Simulation summary

At the GGA-PBEsol level, hexagonal yttrium platinum phosphide YPtP (P-6m2) shows a logarithmic mean energy of the phonons that couple of 13.3 meV, a London penetration depth without defects of 56 nm, a coherence length without defects of 870 nm and a product of λ and the phonons' mean square energy of 160 meV². According to r²SCAN, Mo2IrB2 (Immm) has a logarithmic mean energy of the phonons that couple of 21.1 meV, a London penetration depth without defects in r2SCAN of 51 nm, a coherence length without defects in r2SCAN of 154 nm, a spread of the superconducting gap over the Fermi surface in r2SCAN of 60 % and a product of λ and the phonons' mean square energy in r2SCAN of 540 meV². According to GGA-PBEsol, Na2BaZn (P4mm) has a logarithmic mean energy of the phonons that couple of 6.9 meV and a product of λ and the phonons' mean square energy of 17 meV². According to GGA-PBEsol, orthorhombic intermetallic Sr2LaNi (Cmcm) has a logarithmic mean energy of the phonons that couple of 7.9 meV, a London penetration depth without defects of 91 nm, a coherence length without defects of 1583 nm and a product of λ and the phonons' mean square energy of 38 meV². According to GGA-PBEsol, hexagonal intermetallic LaNiPt4 (P-6m2) has a logarithmic mean energy of the phonons that couple of 8.9 meV, a London penetration depth without defects of 57 nm, a coherence length without defects of 1846 nm and a product of λ and the phonons' mean square energy of 64 meV². At the GGA-PBEsol level, tetragonal PdH (palladium hydride) (P4_2/mmc) shows a logarithmic mean energy of the phonons that couple of 19.6 meV, a London penetration depth without defects of 42 nm, a coherence length without defects of 838 nm, a spread of the superconducting gap over the Fermi surface of 87 % and a product of λ and the phonons' mean square energy of 2211 meV². At the GGA-PBEsol level, BaPdP (P213) shows a logarithmic mean energy of the phonons that couple of 15.8 meV and a product of λ and the phonons' mean square energy of 118 meV². At the GGA-PBEsol level, hexagonal ScS (scandium monosulfide) (P6_3/mmc) shows a logarithmic mean energy of the phonons that couple of 21.0 meV, a London penetration depth without defects of 53 nm, a coherence length without defects of 3064 nm and a product of λ and the phonons' mean square energy of 221 meV². According to GGA-PBEsol, rhombohedral lanthanum thorium antimonide LaThSb2 (R-3m) has a logarithmic mean energy of the phonons that couple of 11.6 meV and a product of λ and the phonons' mean square energy of 39 meV². At the GGA-PBEsol level, tetragonal intermetallic CuAu5 (P4/mmm) shows a logarithmic mean energy of the phonons that couple of 9.2 meV and a product of λ and the phonons' mean square energy of 24 meV². According to GGA-PBEsol, tetragonal barium platinum germanide BaPt3Ge (P4mm) has a logarithmic mean energy of the phonons that couple of 10.1 meV and a product of λ and the phonons' mean square energy of 27 meV². At the GGA-PBEsol level, tetragonal intermetallic ScNiGa5 (P4/mmm) shows a logarithmic mean energy of the phonons that couple of 16.3 meV, a London penetration depth without defects of 40 nm, a coherence length without defects of 3112 nm and a product of λ and the phonons' mean square energy of 150 meV². At the GGA-PBEsol level, rhombohedral calcium lanthanum hydride CaLa3H2 (R-3m) shows a logarithmic mean energy of the phonons that couple of 8.3 meV, a London penetration depth without defects of 83 nm, a coherence length without defects of 40 nm, a spread of the superconducting gap over the Fermi surface of 39 % and a product of λ and the phonons' mean square energy of 469 meV². According to GGA-PBEsol, AcAu2 (P6/mmm) has a logarithmic mean energy of the phonons that couple of 6.0 meV, a London penetration depth without defects of 44 nm, a coherence length without defects of 3131 nm and a product of λ and the phonons' mean square energy of 26 meV². According to GGA-PBEsol, hexagonal intermetallic LuAgPb (P6_3mc) has a logarithmic mean energy of the phonons that couple of 8.2 meV and a product of λ and the phonons' mean square energy of 13 meV². According to GGA-PBEsol, tetragonal strontium nickel aluminum silicide SrNiAl2Si (I4mm) has a logarithmic mean energy of the phonons that couple of 22.9 meV and a product of λ and the phonons' mean square energy of 222 meV². At the GGA-PBEsol level, hexagonal intermetallic HgSn7 (P6/mmm) shows a logarithmic mean energy of the phonons that couple of 7.1 meV, a London penetration depth without defects of 32 nm, a coherence length without defects of 246 nm, a spread of the superconducting gap over the Fermi surface of 52 % and a product of λ and the phonons' mean square energy of 73 meV². At the GGA-PBEsol level, tetragonal Hf2Si (dihafnium silicide) (I4/mcm) shows a logarithmic mean energy of the phonons that couple of 16.3 meV and a product of λ and the phonons' mean square energy of 102 meV². According to GGA-PBEsol, tetragonal CoThBN (P4/nmm) has a logarithmic mean energy of the phonons that couple of 30.2 meV and a product of λ and the phonons' mean square energy of 549 meV². At the GGA-PBEsol level, hexagonal Pd2As shows a logarithmic mean energy of the phonons that couple of 7.6 meV, a London penetration depth without defects of 69 nm, a coherence length without defects of 85 nm, a spread of the superconducting gap over the Fermi surface of 30 % and a product of λ and the phonons' mean square energy of 103 meV². According to GGA-PBEsol, Ca3GeN (Pm-3m) has a logarithmic mean energy of the phonons that couple of 15.4 meV, a London penetration depth without defects of 82 nm, a coherence length without defects of 717 nm and a product of λ and the phonons' mean square energy of 197 meV². According to GGA-PBEsol, LiZrSiAs (P4/nmm) has a logarithmic mean energy of the phonons that couple of 26.5 meV and a product of λ and the phonons' mean square energy of 183 meV². According to GGA-PBEsol, hexagonal intermetallic ScBe5 (P6/mmm) has a logarithmic mean energy of the phonons that couple of 41.0 meV and a product of λ and the phonons' mean square energy of 808 meV². At the GGA-PBEsol level, Pt4Ag4Cd (I4/mmm) shows a logarithmic mean energy of the phonons that couple of 11.4 meV and a product of λ and the phonons' mean square energy of 24 meV².